{"formula": "C1 Ge1 Sn4", "sg": "P3m1, no. 156", "xc": "r²SCAN", "density of states within about 0.2 eV of the Fermi energy [states/eV per atom]": 0.184}
{"formula": "A15 V₃Pt", "sg": "Pm-3n, no. 223", "case": "+2% uniaxial strain along [001]", "xc": "GGA-PBE", "density of states within about 0.2 eV of the Fermi energy [states/eV per atom]": 1.399, "total energy per atom referenced to zero strain [meV per atom]": 5.549, "σ (uniaxial, tension positive) [GPa]": 6.474}
{"formula": "Mo1 Nb1 S3 Se1", "sg": "P3m1, no. 156", "xc": "LDA", "density of states within about 0.2 eV of the Fermi energy [states/eV per atom]": 0.440}
{"formula": "CuSe", "sg": "P4/nmm", "xc": "r2SCAN+D3(BJ)", "density of states within about 0.2 eV of the Fermi energy [states/eV per atom]": 0.678, "⟨vF⟩ [10⁵ m/s]": 4.692, "energy relative to the P63/mmc phase [meV per atom]": 49.35}
{"formula": "C40 VSi₂", "sg": "P6₄22, no. 181", "case": "-4.5% biaxial strain in the (10-10) plane", "xc": "GGA-PBE", "density of states within about 0.2 eV of the Fermi energy [states/eV per atom]": 0.508, "total energy per atom referenced to zero strain [meV per atom]": 81.73, "mean in-plane stress (negative in compression) [GPa]": -24.55}
{"formula": "ordered In₀.₅Ga₀.₅Bi", "sg": "P3m1, no. 156", "xc": "SCAN", "density of states within about 0.2 eV of the Fermi energy [states/eV per atom]": 0.108}
{"formula": "C5 Nb1 Ta3 Ti1", "sg": "Imm2, no. 44", "xc": "GGA-PBE", "density of states within about 0.2 eV of the Fermi energy [states/eV per atom]": 0.311}
{"formula": "V2AlC MAX phase", "sg": "P63/mmc", "xc": "MS2", "density of states within about 0.2 eV of the Fermi energy [states/eV per atom]": 0.555}
{"formula": "Br6 Cu1 Pb1 Sn1", "sg": "P312, no. 149", "case": "at 8 GPa", "xc": "rVV10", "density of states within about 0.2 eV of the Fermi energy [states/eV per atom]": 0.207}
{"formula": "As5 Mo3 Ta1 W1", "sg": "P3m1, no. 156", "case": "on the lattice of TaWMo3P5", "xc": "GGA-PBEsol", "density of states within about 0.2 eV of the Fermi energy [states/eV per atom]": 0.392}
{"formula": "ordered Hf₀.₄Zr₀.₆C", "sg": "R-3m, no. 166", "case": "on the lattice of Hf2Ta3C5", "xc": "r²SCAN", "density of states within about 0.2 eV of the Fermi energy [states/eV per atom]": 0.124}
{"formula": "Mo2NbCN2", "sg": "Pm", "case": "on the lattice of Ta2NbCN2", "xc": "GGA-PBEsol", "density of states within about 0.2 eV of the Fermi energy [states/eV per atom]": 0.448}
{"formula": "HgRuAs2", "sg": "R3m", "case": "on the lattice of PbRuAs2", "xc": "r2SCAN+rVV10", "density of states within about 0.2 eV of the Fermi energy [states/eV per atom]": 0.822, "⟨vF⟩ [10⁵ m/s]": 3.560}
{"formula": "TaAu7", "sg": "Im-3m", "xc": "GGA-PBE", "density of states within about 0.2 eV of the Fermi energy [states/eV per atom]": 1.462}
{"formula": "BaYAs", "sg": "I4/mmm", "xc": "rSCAN", "density of states within about 0.2 eV of the Fermi energy [states/eV per atom]": 0.917}
{"formula": "NiAs-type AlP", "sg": "P63/mmc", "case": "+0.5% biaxial strain in the (0001) plane", "xc": "LDA", "density of states within about 0.2 eV of the Fermi energy [states/eV per atom]": 0.159, "⟨vF⟩ [10⁵ m/s]": 6.174, "total energy per atom referenced to zero strain [meV per atom]": 0.629, "mean in-plane stress (negative in compression) [GPa]": 1.091}